First-principles data

Calculations on a (100)-oriented surface of Al5P4As in #82 (slab thickness = 17.4 Å) with PBEsol yield a calculated smallest direct gap of 0.995 eV.
Calculations on a (0001)-oriented surface of AlGaO3 in #148 (slab thickness = 17.7 Å) with PBE yield an electron affinity of 2.74 eV.
With PBEsol, we obtain for a (11-20)-oriented surface of PdTeSe in #156 (slab thickness = 5.9 Å) a surface energy of 0.73 J/m2.
With PBE, we obtain for a neutral Ru vacancy in RuPdSi4 in R-3m (24-atom cell) a density of states within about 0.4 eV of the Fermi level of 0.337 states/eV per atom.
With PBE+D3, we obtain for Zn incorporated on the Al sublattice in BAlP2 in #115 (substitution level 1/8) (remark: doubtful: it includes the strain energy of another functional's geometry) a substitution energy of 0.98 eV.
With PBEsol, we obtain for Pb incorporated on the Cr sublattice in CdCr2Se4 (cadmium chromium selenide) in #141 (substitution level 1/8) a calculated gap between filled and empty levels of 0.031 eV.
With vdW-DF2, we obtain for a neutral Ga vacancy defect in a sheet of GaS (gallium(II) sulfide) (36-atom supercell) a net spin moment of the cell of 1 μB and a largest spin moment on one atom of 0.268 μB.
Calculations on Ta2LiNaO6 in #146 with LDA yield a volume of 11.0 Å³/atom.
Calculations on a neutral Al vacancy defect in Al4ThC4 in #87 (27-atom cell, chemical potentials of the pure elements) with r²SCAN+SOC (remark: doubtful: it includes the strain energy of another functional's geometry) yield a defect formation energy of 6.21 eV.
With r²SCAN+rVV10, we obtain for a (111)-oriented surface of vacancy-ordered double perovskite WRb2Cl6 in #225 (slab thickness = 5.7 Å) a density of states within about 0.2 eV of the Fermi level of 1.321 states/eV per atom.
Calculations on Sb incorporated on the W sublattice in WNbS3Se in #156 (substitution level 1/4) with PBE+D3(BJ) (remark: doubtful) yield a density of states within about 0.4 eV of the Fermi level of 0.508 states/eV per atom.
With HSE06, we obtain for a (11-20)-oriented surface of wurtzite SiGe in #186 (H-capped slab of thickness 7.8 Å) an electron affinity of 2.83 eV.
With r²SCAN, we obtain for the (100) surface of TaWN2 in Imm2 (7.2 Å film) a calculated band gap of 0.00 eV.
With vdW-DF-cx, we obtain for neutral interstitial Li in AlBi2ScO6 in #146 (40-atom cell, chemical potentials of the pure elements) (remark: doubtful: it includes the strain energy of another functional's geometry) a defect formation energy of 1.37 eV.
Calculations on Bi incorporated on the Se sublattice (next to 3 Ta) in WTaSe4 in #187 (doped with 25% bismuth) with PBE+D3(BJ) yield a lattice constant a of 3.298 Å, a lattice constant c of 13.85 Å, a mean distance from the doped site to its 3 nearest neighbours of 3.081 Å and a change in volume per atom of 6.151 %.
Calculations on IrPt in P4/mmm with PW91 yield a density of states within about 0.4 eV of the Fermi level of 1.374 states/eV per atom, a Drude plasma energy (mean over directions) of 8.312 eV, a Drude plasma energy (in the basal plane) of 8.123 eV, a Drude plasma energy (along c) of 8.676 eV, a resistivity times mean free path, ρλ (mean over directions) of 4.066 10⁻¹⁶ Ω m² and a resistivity times mean free path, ρλ (in the basal plane) of 4.306 10⁻¹⁶ Ω m².
Calculations on N incorporated on the C sublattice (site 6 of 6) in TiSiC2 in #156 (substitution level 1/24) with PBEsol yield a substitution energy of -2.65 eV.
With r²SCAN, we obtain for 2H-vanadium disulfide in #194 a density of states within about 0.2 eV of the Fermi level of 0.179 states/eV per atom, a spin polarisation near the Fermi level of -35.56 % and a largest spin moment on one atom of 0.971 μB.
With PBEsol, we obtain for SnGe2SeTe2 in #156 a lowest optical phonon at the zone centre (negative if imaginary) of 62.09 cm⁻¹.
With PBE0@PBE, we obtain for a (100)-oriented surface of ZrO2 (zirconium dioxide) in #137 (slab thickness = 9.0 Å) an ionization energy of 6.66 eV.
With PBE+D3(BJ), we obtain for SnO (tin monoxide) in #31 a hole mass (harmonic mean over directions) of 0.913 m_e.
Calculations on AlFe3Co in Cm with PBE yield a density of 7.138 g/cm³, a mean distance to the nearest neighbour of 2.457 Å, a mean distance from Fe to its 8 nearest neighbours of 2.473 Å and a mean distance from Al to its 8 nearest neighbours of 2.537 Å.
With MACE-MPA-0 (machine-learned potential), we obtain for a neutral Ti vacancy defect in TiPbBa2O6 in #99 (40-atom cell, chemical potentials of the pure elements) a defect formation energy of 13.88 eV.
With MACE-MPA-0 (machine-learned potential), we obtain for Ni3Co3FeMn in #99 a bulk modulus of 167 GPa.